At the the study of adsorption in HSE06 (starting from r2SCAN's structures) level, the (010) facet of La3Ni (Pnma, orthorhombic) shows a ΔE_ads(COOH) at the HSE06 level of -2.71 eV, a HSE06 adsorption energy difference (COOH minus HCOO) of 1.946 eV and a ΔE_ads(HCOO) at the HSE06 level of -4.65 eV. According to the study of a defect in HSE06 (with r2SCAN's lattice and size correction), a niobium dopant on a titanium site in Ba2Ti3O8 (C2/m, monoclinic) has a HSE06 donor ionization energy of 0.81 eV, a defect acceptor ionization energy EA − EV calculated with HSE06 of 4.17 eV and a HSE06 trap depth of the deepest defect level, relative to the nearest band edge of 0.81 eV.